Simulation summary

Q: What does r2SCAN+rVV10 give for MoZrO5 (space group P-1)?
A: The volumetric mass density is 5.25 g/cc, the ΔE vs. competing phases is 50 meV per atom and the E_coh is 6.53 eV/atom.

Task: estimate the DFT-r2SCAN result for Li13Co8Ni8H15 (space group I4/mmm) (remark: the magnetic order is undecided).
Answer: maximum atomic magnetic moment μ_max 2.06 Bohr magnetons, saturation magnetization 0.61 T, abs((N_↑ − N_↓)/(N_↑ + N_↓)) at E_F 66 % and lowest energy among non-FM spin configurations, referenced to FM 0.0 meV per magnetic atom

Q: What does DFT-HSE06 give for AlScZnMgSe5 (space group R3m)?
A: The calculated smallest valence-to-conduction band separation at the same k-point is 0.96 eV and the calculated band gap with SOC is 0.83 eV.

Task: estimate the DFT-r2SCAN result for Th3Cr2N6 (space group I4/mmm).
Answer: enthalpy of formation -1.5 eV/atom

Task: estimate the DFT-r2SCAN result for alpha-AlNaH4.
Answer: net magnetization 0.0 μB/atom

Task: estimate the r2SCAN+U result for BiCuMnGeO6 (space group Pnma).
Answer: spin-spiral energy gain over the lowest collinear state 0.2 meV per magnetic atom

Task: estimate the DFT-r2SCAN result for ZrCuBa2N3 (space group Cmme).
Answer: volumetric mass density 5.30 g/cc, ΔE vs. competing phases 132 meV per atom and E_coh 4.96 eV/atom

Q: What does DFT-r2SCAN give for L12 Ni3Mn (space group Pm-3m)?
A: The net magnetization is 1.4 μB/atom.
Experiment gives it a saturation moment per atom of 1.1 μB (Cu3Au type, 0 K, ordered).

Q: What does DFT-HSE06 give for CuRbGe2Te3 (space group P63/m)?
A: The calculated smallest valence-to-conduction band separation at the same k-point is 0.73 eV and the calculated band gap with SOC is 0.73 eV.

Task: estimate the DFT-HSE06 result for Ti4YLa4N10 (space group I4/mmm).
Answer: enthalpy of formation -1.6 eV/atom

Task: estimate the r2SCAN+rVV10 result for NbSbSe4 (space group Cmc21).
Answer: volumetric mass density 6.10 g/cc, ΔE vs. competing phases 37 meV per atom, E_coh 4.00 eV/atom and Fermi-level density of states 0.03 per eV per atom

Task: estimate the optB86b-vdW result for Sb2TeS2 (space group P2/c).
Answer: V/N 28 Å³/atom